At the r2SCAN ΔSCF level, a Zn atom (with a share of the trapped electrons; neighbours O at 1.85, 1.88 and 1.95 Å; nearest metal In at 2.89 Å; 3.29 Å from the defect) at an O vacancy (charge 0; the missing O was bonded to 2 Ga and 1 Zn; nearest metals In at 2.1 Å, Zn at 2.1 Å, Ga at 2.2 Å, Ga at 2.9 Å and In at 3.2 Å) in am-InGaZnO₄ (remark: not checked against measurements; a learned potential made the glass) shows a Zn 2p XPS binding energy shift vs. the mean over Zn atoms in the defect-free film of 0.40 eV.